Simulation summary

Q: What does r²SCAN give for Ga migration by the vacancy mechanism in NbB2 (P6/mmm) (on Nb's site, paired with a vacancy of Nb)?
A: The net atomic charge of Ga from Bader analysis, lowest-energy state is 0.77 e, the Ga magnetic moment in the lowest-energy configuration is 0 μ_B, the defect relaxation volume in the ground state is -1.3 Å³ and the d_min(Ga-B) in the lowest-energy configuration is 2.03 Å.

Q: What does r²SCAN give for a defect pair of a substitutional Ti impurity at the Ga site and a substitutional Al impurity at the Ga site in monoclinic Ga2O3 (charge +1, on the Ga site with 6 O at 1.94 to 2.07 Å)?
A: The Bader charge of one Ga atom 4.5 Å from the defect center is 2.00 e and the Bader charge of one Ga atom 4.6 Å from the defect center is 2.00 e.

Task: estimate the r²SCAN result for Ga on Si's site in IrSi (Pnma).
Answer: Bader charge on Ga 0.71 e, magnetic moment on the Ga atom 0 μ_B, relaxation volume 2.1 Å³, shortest gallium-iridium distance 2.53 Å and shortest gallium-silicon distance 2.72 Å

Task: estimate the r²SCAN result for a substitutional Ga impurity at the Ru site in RuSi (Pm-3m).
Answer: Bader charge on Ga 0.33 e, magnetic moment on the Ga atom 0 μ_B, relaxation volume 4.5 Å³, shortest gallium-silicon distance 2.59 Å and shortest gallium-ruthenium distance 2.89 Å